Computed values

* La2Pt5B (I4mm): r2SCAN meta-GGA ⟨q$_{Bader}$⟩(La) 1.68 e, ⟨q$_{Bader}$⟩(Pt) -0.75 e, ⟨q$_{Bader}$⟩(B) 0.37 e
* TaNb$_2$W (P4/mmm): r2SCAN meta-GGA ⟨q$_{Bader}$⟩(Ta) 0.06 e, ⟨q$_{Bader}$⟩(Nb) 0.40 e, ⟨q$_{Bader}$⟩(W) -0.86 e
* ZnV$_3$O$_8$ (Cm): r2SCAN+U ⟨q$_{Bader}$⟩(Zn) 1.44 e, ⟨q$_{Bader}$⟩(V) 2.33 e, ⟨q$_{Bader}$⟩(O) -1.05 e
* Ba3Sr3AgIn2 (P-62m): r2SCAN meta-GGA ⟨q$_{Bader}$⟩(Ba) 0.89 e, ⟨q$_{Bader}$⟩(Sr) 1.18 e, ⟨q$_{Bader}$⟩(Ag) -1.91 e, ⟨q$_{Bader}$⟩(In) -2.15 e
* Ba2CaIn2P4 (C2/m): r2SCAN+rVV10 ⟨q$_{Bader}$⟩(Ba) 1.37 e, ⟨q$_{Bader}$⟩(Ca) 1.43 e, ⟨q$_{Bader}$⟩(In) 0.78 e, ⟨q$_{Bader}$⟩(P) -1.43 e
* InPuO$_4$ (Cmmm): r2SCAN+U ⟨q$_{Bader}$⟩(In) 2.03 e, ⟨q$_{Bader}$⟩(Pu) 2.65 e, ⟨q$_{Bader}$⟩(O) -1.17 e
* CaGaAs (Pnma): r2SCAN meta-GGA ⟨q$_{Bader}$⟩(Ca) 1.44 e, ⟨q$_{Bader}$⟩(Ga) 0.06 e, ⟨q$_{Bader}$⟩(As) -1.50 e
* Sc3NiIr2 (Cmmm): r2SCAN meta-GGA ⟨q$_{Bader}$⟩(Sc) 1.59 e, ⟨q$_{Bader}$⟩(Ni) -1.11 e, ⟨q$_{Bader}$⟩(Ir) -1.83 e